{"formula": "tetragonal ScIrAl5", "sg": "P4/mmm, #123", "xc": "r2SCAN", "plasma frequency [eV]": 4.74, "rms Fermi velocity [×10⁵ m/s]": 7.32, "resistivity times mean free path [×10⁻¹⁶ Ω m²]": 16.5, "lowest plasma frequency [eV]": 3.69, "highest plasma frequency [eV]": 5.19, "resistivity times mean free path along best axis [×10⁻¹⁶ Ω m²]": 14.0}
{"formula": "monoclinic Sc4Nb2Ga3N3", "sg": "C2/c, #15", "xc": "r2SCAN", "plasma frequency [eV]": 2.83, "rms Fermi velocity [×10⁵ m/s]": 4.46, "resistivity times mean free path [×10⁻¹⁶ Ω m²]": 29.0, "lowest plasma frequency [eV]": 1.06, "highest plasma frequency [eV]": 3.47, "resistivity times mean free path along best axis [×10⁻¹⁶ Ω m²]": 19.6}
{"formula": "hexagonal MgAg3Al2", "sg": "P63/mmc, #194", "xc": "r2SCAN", "plasma frequency [eV]": 6.86, "rms Fermi velocity [×10⁵ m/s]": 10.6, "resistivity times mean free path [×10⁻¹⁶ Ω m²]": 11.7, "lowest plasma frequency [eV]": 6.76, "highest plasma frequency [eV]": 6.91, "resistivity times mean free path along best axis [×10⁻¹⁶ Ω m²]": 11.7}
{"formula": "triclinic PtAg2Au2", "sg": "P-1, #2", "xc": "r2SCAN", "plasma frequency [eV]": 5.80, "rms Fermi velocity [×10⁵ m/s]": 8.86, "resistivity times mean free path [×10⁻¹⁶ Ω m²]": 13.6, "lowest plasma frequency [eV]": 5.03, "highest plasma frequency [eV]": 6.38, "resistivity times mean free path along best axis [×10⁻¹⁶ Ω m²]": 11.5}
{"formula": "La2RhIrGa4", "sg": "Amm2", "xc": "r2SCAN", "plasma frequency [eV]": 3.75, "rms Fermi velocity [×10⁵ m/s]": 4.18, "resistivity times mean free path [×10⁻¹⁶ Ω m²]": 15.7, "lowest plasma frequency [eV]": 3.48, "highest plasma frequency [eV]": 3.87, "resistivity times mean free path along best axis [×10⁻¹⁶ Ω m²]": 14.6}
{"formula": "rhombohedral La8GeSb3Te4", "sg": "R-3m, #166", "xc": "r²SCAN+rVV10", "plasma frequency [eV]": 3.50, "rms Fermi velocity [×10⁵ m/s]": 6.46, "resistivity times mean free path [×10⁻¹⁶ Ω m²]": 26.4, "lowest plasma frequency [eV]": 3.45, "highest plasma frequency [eV]": 3.53, "resistivity times mean free path along best axis [×10⁻¹⁶ Ω m²]": 26.3}
{"formula": "orthorhombic ordered SnAs0.5P0.5", "sg": "Amm2, #38", "xc": "r2SCAN", "plasma frequency [eV]": 7.23, "rms Fermi velocity [×10⁵ m/s]": 13.7, "resistivity times mean free path [×10⁻¹⁶ Ω m²]": 13.2, "lowest plasma frequency [eV]": 2.71, "highest plasma frequency [eV]": 8.79, "resistivity times mean free path along best axis [×10⁻¹⁶ Ω m²]": 9.16}
{"formula": "Pd5RhSe12", "sg": "C2/m", "xc": "r²SCAN+rVV10", "plasma frequency [eV]": 2.02, "rms Fermi velocity [×10⁵ m/s]": 4.47, "resistivity times mean free path [×10⁻¹⁶ Ω m²]": 56.2, "lowest plasma frequency [eV]": 1.55, "highest plasma frequency [eV]": 2.22, "resistivity times mean free path along best axis [×10⁻¹⁶ Ω m²]": 47.1}
{"formula": "orthorhombic Th2CoB10", "sg": "Pbam, #55", "xc": "r2SCAN", "plasma frequency [eV]": 3.41, "rms Fermi velocity [×10⁵ m/s]": 5.00, "resistivity times mean free path [×10⁻¹⁶ Ω m²]": 22.1, "lowest plasma frequency [eV]": 2.53, "highest plasma frequency [eV]": 4.10, "resistivity times mean free path along best axis [×10⁻¹⁶ Ω m²]": 15.4}
{"formula": "BaZnIn", "sg": "P63/mmc", "xc": "r2SCAN", "plasma frequency [eV]": 2.52, "rms Fermi velocity [×10⁵ m/s]": 5.61, "resistivity times mean free path [×10⁻¹⁶ Ω m²]": 48.3, "lowest plasma frequency [eV]": 2.30, "highest plasma frequency [eV]": 2.90, "resistivity times mean free path along best axis [×10⁻¹⁶ Ω m²]": 37.6}
{"formula": "orthorhombic Ti3MoRu", "sg": "Cmcm, #63", "xc": "r2SCAN", "plasma frequency [eV]": 3.86, "rms Fermi velocity [×10⁵ m/s]": 3.26, "resistivity times mean free path [×10⁻¹⁶ Ω m²]": 12.3, "lowest plasma frequency [eV]": 3.30, "highest plasma frequency [eV]": 4.12, "resistivity times mean free path along best axis [×10⁻¹⁶ Ω m²]": 10.5}
{"formula": "tetragonal La3RuTe2", "sg": "I4/mmm, #139", "xc": "r²SCAN+rVV10", "plasma frequency [eV]": 2.81, "rms Fermi velocity [×10⁵ m/s]": 4.72, "resistivity times mean free path [×10⁻¹⁶ Ω m²]": 32.1, "lowest plasma frequency [eV]": 1.18, "highest plasma frequency [eV]": 3.34, "resistivity times mean free path along best axis [×10⁻¹⁶ Ω m²]": 23.2}
{"formula": "monoclinic ordered W0.2Mo0.8", "sg": "C2/m, #12", "xc": "r2SCAN", "plasma frequency [eV]": 7.89, "rms Fermi velocity [×10⁵ m/s]": 8.60, "resistivity times mean free path [×10⁻¹⁶ Ω m²]": 7.19, "lowest plasma frequency [eV]": 7.62, "highest plasma frequency [eV]": 8.15, "resistivity times mean free path along best axis [×10⁻¹⁶ Ω m²]": 6.64}
{"formula": "trigonal La2Rh12Sb7", "sg": "P-3, #147", "xc": "r2SCAN", "plasma frequency [eV]": 2.12, "rms Fermi velocity [×10⁵ m/s]": 2.02, "resistivity times mean free path [×10⁻¹⁶ Ω m²]": 25.1, "lowest plasma frequency [eV]": 1.90, "highest plasma frequency [eV]": 2.51, "resistivity times mean free path along best axis [×10⁻¹⁶ Ω m²]": 18.7}
{"formula": "rhombohedral La2Ru3Si", "sg": "R-3m, #166", "xc": "r2SCAN", "plasma frequency [eV]": 3.39, "rms Fermi velocity [×10⁵ m/s]": 3.51, "resistivity times mean free path [×10⁻¹⁶ Ω m²]": 17.5, "lowest plasma frequency [eV]": 3.36, "highest plasma frequency [eV]": 3.47, "resistivity times mean free path along best axis [×10⁻¹⁶ Ω m²]": 17.5}
{"formula": "CsV2OS2", "sg": "P4/mmm", "xc": "r2SCAN", "plasma frequency [eV]": 1.76, "rms Fermi velocity [×10⁵ m/s]": 3.25, "resistivity times mean free path [×10⁻¹⁶ Ω m²]": 54.2, "lowest plasma frequency [eV]": 0.02, "highest plasma frequency [eV]": 2.15, "resistivity times mean free path along best axis [×10⁻¹⁶ Ω m²]": 36.1}